First-principles data

When Bi12SiO20 (space group I23) is calculated with r2SCAN + SOC, the valence-band spin splitting Δv is 3 meV and the conduction-band spin splitting is 180 meV.
When RbNTeO3F4 (space group P-1, triclinic) is calculated with r2SCAN + SOC, the valence-band spin splitting Δv is 0.00 meV, the valence-band linear Rashba/Dresselhaus spin-splitting coefficient is 0.00 eV Å, the conduction-band spin splitting is 0.00 meV and the SOC-induced spin-splitting parameter α (conduction band) is 0.00 eV Å.
When Ba3GaN3 (space group P6_3/m, hexagonal) is calculated with r2SCAN + SOC, the valence-band spin splitting Δv is 0.00 meV, the valence-band linear Rashba/Dresselhaus spin-splitting coefficient is 0.00 eV Å, the conduction-band spin splitting is 0.00 meV and the SOC-induced spin-splitting parameter α (conduction band) is 0.00 eV Å.
We ran r2SCAN + SOC on AgInTe2 (silver indium telluride) (space group Pna2_1, orthorhombic) and found that its valence-band spin splitting Δv is 0.00 meV, its valence-band linear Rashba/Dresselhaus spin-splitting coefficient is 0.14 eV Å, its conduction-band spin splitting is 0.00 meV and its SOC-induced spin-splitting parameter α (conduction band) is 0.23 eV Å.
When Cs3As5O9 (space group P31m, trigonal) is calculated with r2SCAN + SOC, the valence-band spin splitting Δv is 0.00 meV, the conduction-band spin splitting is 0.00 meV and the SOC-induced spin-splitting parameter α (conduction band) is 0.12 eV Å.
We ran r2SCAN + SOC on BaTe3S6 (space group Cmc2_1, orthorhombic) and found that its valence-band spin splitting Δv is 34 meV and its conduction-band spin splitting is 160 meV.
When Ca6Bi3P (space group C2/m, monoclinic) is calculated with r2SCAN + SOC, the valence-band spin splitting Δv is 0.00 meV, the valence-band linear Rashba/Dresselhaus spin-splitting coefficient is 0.00 eV Å, the conduction-band spin splitting is 0.00 meV and the SOC-induced spin-splitting parameter α (conduction band) is 0.00 eV Å.
When Ca2AuN (space group R-3m, rhombohedral) is calculated with r2SCAN + SOC, the valence-band spin splitting Δv is 0.00 meV, the valence-band linear Rashba/Dresselhaus spin-splitting coefficient is 0.00 eV Å, the conduction-band spin splitting is 0.00 meV and the SOC-induced spin-splitting parameter α (conduction band) is 0.00 eV Å.
When CsInP (space group C2/m, monoclinic) is calculated with r2SCAN + SOC, the valence-band spin splitting Δv is 0.00 meV, the valence-band linear Rashba/Dresselhaus spin-splitting coefficient is 0.00 eV Å, the conduction-band spin splitting is 0.00 meV and the SOC-induced spin-splitting parameter α (conduction band) is 0.00 eV Å.
When Ag5SbO5 (space group C2/m, monoclinic) is calculated with r2SCAN + SOC, the valence-band spin splitting Δv is 0.00 meV, the valence-band linear Rashba/Dresselhaus spin-splitting coefficient is 0.00 eV Å, the conduction-band spin splitting is 0.00 meV and the SOC-induced spin-splitting parameter α (conduction band) is 0.00 eV Å.
When Tl2Pd3(P2O7)2 (space group Imma, orthorhombic) is calculated with r2SCAN + SOC, the valence-band spin splitting Δv is 0.00 meV, the valence-band linear Rashba/Dresselhaus spin-splitting coefficient is 0.00 eV Å, the conduction-band spin splitting is 0.00 meV and the SOC-induced spin-splitting parameter α (conduction band) is 0.00 eV Å.
We ran r2SCAN + SOC on NaH4F5 (space group I4_1/a, tetragonal) and found that its valence-band spin splitting Δv is 0.00 meV, its valence-band linear Rashba/Dresselhaus spin-splitting coefficient is 0.00 eV Å, its conduction-band spin splitting is 0.00 meV and its SOC-induced spin-splitting parameter α (conduction band) is 0.00 eV Å.
We ran r2SCAN + SOC on PbTiO3 (space group P21/c) and found that its valence-band spin splitting Δv is 0.00 meV, its valence-band linear Rashba/Dresselhaus spin-splitting coefficient is 0.00 eV Å, its conduction-band spin splitting is 0.00 meV and its SOC-induced spin-splitting parameter α (conduction band) is 0.00 eV Å.
When AlSiAs3 (space group Pnma, orthorhombic) is calculated with r2SCAN + SOC, the valence-band spin splitting Δv is 0.00 meV, the valence-band linear Rashba/Dresselhaus spin-splitting coefficient is 0.00 eV Å, the conduction-band spin splitting is 0.00 meV and the SOC-induced spin-splitting parameter α (conduction band) is 0.00 eV Å.
We ran r2SCAN + SOC on USb2S6 (space group C2/m, monoclinic) and found that its valence-band spin splitting Δv is 0.00 meV, its valence-band linear Rashba/Dresselhaus spin-splitting coefficient is 0.00 eV Å, its conduction-band spin splitting is 0.00 meV and its SOC-induced spin-splitting parameter α (conduction band) is 0.00 eV Å.
When C7H7NO5 (space group P2_1/c, monoclinic) is calculated with r2SCAN + SOC, the valence-band spin splitting Δv is 0.00 meV, the valence-band linear Rashba/Dresselhaus spin-splitting coefficient is 0.00 eV Å, the conduction-band spin splitting is 0.00 meV and the SOC-induced spin-splitting parameter α (conduction band) is 0.00 eV Å.